| Formula | Case | Method | Remark | Change in atomic-sphere s occupancy Δns (same atom, with the defect minus without) |
|---|---|---|---|---|
| amorphous InGaZnO4 with a low mass density of 5.24 g cm⁻³ | In atom (with a share of the trapped electrons; neighbours O at 2.10, 2.20 and 2.29 Å; nearest metal In at 2.74 Å; 4.5 Å from the defect) at interstitial H (charge -1; as a hydroxyl; nearest metals Zn at 2.6 Å, In at 2.7 Å, In at 2.7 Å, Ga at 3.0 Å and Ga at 3.3 Å) | r²SCAN | a learned potential made the glass; metals trap two of the electrons, and in HSE06 such forms are almost never as stable as charge +1; includes a lasting rearrangement of the glass | 0.23 |
| amorphous In-Ga-Zn oxide (In:Ga:Zn = 1:3:2) | In atom (with a share of the trapped electrons; neighbours O at 2.08, 2.15, 2.24 and 2.64 Å; nearest metal Ga at 2.57 Å; 3.81 Å from the defect) at interstitial H (charge -1; as a hydroxyl; nearest metals Zn at 2.4 Å, Zn at 2.5 Å, Zn at 2.8 Å, In at 2.9 Å and Ga at 2.9 Å) | r²SCAN | a learned potential made the glass; metals trap two of the electrons, and in HSE06 such forms are almost never as stable as charge +1 | 0.18 |
| amorphous In-Ga-Zn-O (In:Ga:Zn = 2:1:1) | In atom (with a share of the trapped electrons; neighbours O at 2.10, 2.14 and 2.26 Å; nearest metal Zn at 2.76 Å; 4.51 Å from the defect) at an O vacancy holding one H (charge -1; as H on metal; the missing O was bonded to 2 Ga and 1 Zn; nearest metals Ga at 1.7 Å, Ga at 1.9 Å, Zn at 2.4 Å, Ga at 2.6 Å and Ga at 3.7 Å) | r²SCAN | a learned potential made the glass; the structure isn't a minimum in HSE06; metals trap two of the electrons, and in HSE06 such forms are almost never as stable as charge +1 | 0.17 |
| amorphous In2O3 (a-In2O3) | In atom (with a share of the trapped electrons; neighbours O at 2.16, 2.19, 2.24, 2.28 and 2.36 Å; nearest metal In at 3.07 Å; 1.8 Å from the defect) at an O vacancy (charge 0; the missing O was bonded to 4 In; nearest metals In at 1.6 Å, In at 1.8 Å, In at 2.4 Å, In at 2.5 Å and In at 3.7 Å) | r²SCAN | a learned potential made the glass | 0.07 |
| amorphous In-Ga-Zn-O (In:Ga:Zn = 1:3:6) | Ga atom (with a share of the trapped electrons; neighbours O at 1.82, 1.90 and 1.91 Å; nearest metal Ga at 2.35 Å; 6.42 Å from the defect) at interstitial H (charge -1; as a hydroxyl; nearest metals Zn at 2.3 Å, Zn at 2.4 Å, Ga at 2.4 Å, Zn at 2.7 Å and Zn at 2.9 Å) | r²SCAN | a learned potential made the glass; metals trap two of the electrons, and in HSE06 such forms are almost never as stable as charge +1 | 0.10 |
| amorphous In-Ga-Zn-O (In:Ga:Zn = 10:1:1) | In atom (with a share of the trapped electrons; neighbours O at 2.13, 2.14 and 2.19 Å; nearest metal In at 3.00 Å; 2.39 Å from the defect) at interstitial H (charge -1; as a hydroxyl; nearest metals In at 2.4 Å, In at 2.5 Å, In at 2.6 Å, In at 2.7 Å and In at 2.9 Å) | r²SCAN | a learned potential made the glass; the structure isn't a minimum in HSE06; it may ionize in a larger cell; metals trap two of the electrons, and in HSE06 such forms are almost never as stable as charge +1; includes a lasting rearrangement of the glass | 0.22 |
| amorphous In-Ga-Zn-O (In:Ga:Zn = 1:1:2) | In atom (with a share of the trapped electrons; neighbours O at 2.14, 2.17, 2.34 and 2.45 Å; nearest metal Zn at 2.62 Å; 1.8 Å from the defect) at an O vacancy (charge 0; the missing O was bonded to 2 In and 2 Zn; nearest metals Zn at 1.7 Å, In at 1.8 Å, In at 2.5 Å, Zn at 2.6 Å and Zn at 3.5 Å) | r²SCAN | a learned potential made the glass | 0.18 |
| amorphous In-Ga-Zn-O (In:Ga:Zn = 2:1:2) | Ga atom (with a share of the trapped electrons; neighbours O at 1.86, 1.89 and 1.94 Å; nearest metal In at 2.69 Å; 1.48 Å from the defect) at an O vacancy holding one H (charge -1; as H on metal; the missing O was bonded to 1 In, 1 Ga and 2 Zn; nearest metals Ga at 1.5 Å, In at 1.9 Å, Zn at 2.2 Å, In at 3.0 Å and In at 3.6 Å) | r²SCAN | a learned potential made the glass; metals trap two of the electrons, and in HSE06 such forms are almost never as stable as charge +1 | 0.08 |
| amorphous In-Ga-Zn-O (In:Ga:Zn = 4:1:1) | In atom (with a share of the trapped electrons; neighbours O at 2.06, 2.10 and 2.16 Å; nearest metal In at 2.90 Å; 3.69 Å from the defect) at an O vacancy holding one H (charge -1; as H on metal; the missing O was bonded to 4 In; nearest metals In at 1.8 Å, In at 2.0 Å, In at 2.6 Å, In at 2.8 Å and In at 3.4 Å) | r²SCAN | a learned potential made the glass; it may ionize in a larger cell; metals trap two of the electrons, and in HSE06 such forms are almost never as stable as charge +1 | 0.20 |
| amorphous In-Ga-Zn-O (In:Ga:Zn = 2:1:3) | In atom (with a share of the trapped electrons; neighbours O at 2.07, 2.19, 2.24 and 2.34 Å; nearest metal In at 2.98 Å; 3.42 Å from the defect) at an O vacancy holding one H (charge -1; as H on metal; the missing O was bonded to 2 In and 1 Zn; nearest metals Zn at 1.8 Å, In at 2.1 Å, In at 2.3 Å, In at 3.3 Å and In at 3.4 Å) | r²SCAN | a learned potential made the glass; metals trap two of the electrons, and in HSE06 such forms are almost never as stable as charge +1; includes a lasting rearrangement of the glass | 0.09 |